First-principles data

When Dy₂ScInO (space group P4/mmm, tetragonal) is calculated with WC (remark: doubtful), the density of states within about 0.2 eV of the Fermi level is 6.188 states/eV per atom. We ran DFT (r2SCAN) on Hf₃VC₄ (space group I4/mmm, tetragonal) and found that its density of states within about 0.2 eV of the Fermi level is 0.329 states/eV per atom. We ran DFT (r2SCAN) on BaLa₂Cd (space group P4mm, tetragonal) and found that its density of states within about 0.2 eV of the Fermi level is 1.338 states/eV per atom, its Drude plasma energy (mean over directions) is 3.187 eV, its Drude plasma energy (in the basal plane) is 3.438 eV, its Drude plasma energy (along c) is 2.613 eV, its resistivity times mean free path, ρλ (mean over directions) is 16.58 10⁻¹⁶ Ω m² and its resistivity times mean free path, ρλ (in the basal plane) is 14.12 10⁻¹⁶ Ω m². We ran DFT-PBEsol on Ca₂PdAgP₂ (space group P6̄m2, hexagonal) (using the Ca₂PdCuP₂ cell parameters) and found that its density of states within about 0.2 eV of the Fermi level is 0.174 states/eV per atom, its Drude plasma energy (mean over directions) is 4.209 eV, its Drude plasma energy (in the basal plane) is 5.152 eV, its Drude plasma energy (along c) is 0.219 eV, its resistivity times mean free path, ρλ (mean over directions) is 24.32 10⁻¹⁶ Ω m² and its resistivity times mean free path, ρλ (in the basal plane) is 16.23 10⁻¹⁶ Ω m². We ran hybrid DFT (HSE06) on Sr₄PtPd (space group C2/m, monoclinic) and found that its density of states within about 0.2 eV of the Fermi level is 0.289 states/eV per atom. We ran DFT (r2SCAN) on HfCoCuSi₂ (space group I4̄m2, tetragonal) (using the HfRhCuSi₂ cell parameters) and found that its density of states within about 0.2 eV of the Fermi level is 0.664 states/eV per atom. We ran N12 on CdCu (space group P4/mmm, tetragonal) and found that its density of states within about 0.2 eV of the Fermi level is 0.253 states/eV per atom and its mean Fermi velocity is 14.06 10⁵ m/s. We ran LDA (VWN) on ScAg₂In (space group Fm3̄m, cubic) and found that its density of states within about 0.2 eV of the Fermi level is 0.408 states/eV per atom and its mean Fermi velocity is 6.173 10⁵ m/s.